{"formula": "TaOI2", "sg": "C2/m, #12", "case": "at 600 K", "xc": "r²SCAN+rVV10", "wavenumber below which vibrational modes carry 50% of the heat current [cm^-1]": 64, "wavenumber below which vibrational modes carry 90% of the heat current [cm^-1]": 238}
{"formula": "K2LiAlH6", "sg": "R-3m", "case": "at 300 K", "xc": "r2SCAN", "wavenumber below which vibrational modes carry 50% of the heat current [cm^-1]": 64, "wavenumber below which vibrational modes carry 90% of the heat current [cm^-1]": 119}
{"formula": "Al(SeO4)F", "sg": "C2/c", "case": "at 300 K", "xc": "r2SCAN", "wavenumber below which vibrational modes carry 50% of the heat current [cm^-1]": 90, "wavenumber below which vibrational modes carry 90% of the heat current [cm^-1]": 323}
{"formula": "Bi2FeAlO6", "sg": "R3, #146", "case": "at 300 K", "xc": "r²SCAN+U", "wavenumber below which vibrational modes carry 50% of the heat current [cm^-1]": 43, "wavenumber below which vibrational modes carry 90% of the heat current [cm^-1]": 178}
{"formula": "Ti3SiC2 MAX phase", "case": "at 300 K", "xc": "r2SCAN", "wavenumber below which vibrational modes carry 50% of the heat current [cm^-1]": 94, "wavenumber below which vibrational modes carry 90% of the heat current [cm^-1]": 265}
{"formula": "Sr2MgMoO6", "sg": "P2_1/c, #14", "case": "at 300 K", "xc": "r2SCAN", "wavenumber below which vibrational modes carry 50% of the heat current [cm^-1]": 86, "wavenumber below which vibrational modes carry 90% of the heat current [cm^-1]": 363}
{"formula": "Ba3MnSn2O9", "sg": "P-3m1", "case": "at 300 K", "xc": "r²SCAN+U", "wavenumber below which vibrational modes carry 50% of the heat current [cm^-1]": 63, "wavenumber below which vibrational modes carry 90% of the heat current [cm^-1]": 203}
{"formula": "LaSbO4", "sg": "P2_1/c, #14", "case": "at 600 K", "xc": "r2SCAN", "wavenumber below which vibrational modes carry 50% of the heat current [cm^-1]": 54, "wavenumber below which vibrational modes carry 90% of the heat current [cm^-1]": 321}
{"formula": "CoMnCrO4", "sg": "P4_122, #91", "case": "at 600 K", "xc": "r²SCAN+U", "wavenumber below which vibrational modes carry 50% of the heat current [cm^-1]": 78, "wavenumber below which vibrational modes carry 90% of the heat current [cm^-1]": 153}
{"formula": "VSe3", "sg": "P2_1/m, #11", "case": "at 300 K", "xc": "r²SCAN+rVV10", "wavenumber below which vibrational modes carry 50% of the heat current [cm^-1]": 42, "wavenumber below which vibrational modes carry 90% of the heat current [cm^-1]": 108}
{"formula": "Y3RuO7", "sg": "C222_1, #20", "case": "at 300 K", "xc": "r2SCAN", "wavenumber below which vibrational modes carry 50% of the heat current [cm^-1]": 54, "wavenumber below which vibrational modes carry 90% of the heat current [cm^-1]": 316}
{"formula": "CoGa2Se4", "sg": "I-4, #82", "case": "at 300 K", "xc": "r2SCAN", "wavenumber below which vibrational modes carry 50% of the heat current [cm^-1]": 41, "wavenumber below which vibrational modes carry 90% of the heat current [cm^-1]": 82}
{"formula": "SrRuO3", "sg": "Pnma", "case": "at 600 K", "xc": "r2SCAN", "wavenumber below which vibrational modes carry 50% of the heat current [cm^-1]": 74, "wavenumber below which vibrational modes carry 90% of the heat current [cm^-1]": 542}
{"formula": "LiRhS4", "sg": "P2_1/c, #14", "case": "at 300 K", "xc": "r2SCAN", "wavenumber below which vibrational modes carry 50% of the heat current [cm^-1]": 88, "wavenumber below which vibrational modes carry 90% of the heat current [cm^-1]": 173}
{"formula": "Y2(CN2)3", "sg": "C2/m, #12", "case": "at 600 K", "xc": "r2SCAN", "wavenumber below which vibrational modes carry 50% of the heat current [cm^-1]": 79, "wavenumber below which vibrational modes carry 90% of the heat current [cm^-1]": 196}
{"formula": "ramsdellite MnO2", "sg": "Pnma", "case": "at 300 K", "xc": "r²SCAN+U", "wavenumber below which vibrational modes carry 50% of the heat current [cm^-1]": 128, "wavenumber below which vibrational modes carry 90% of the heat current [cm^-1]": 278}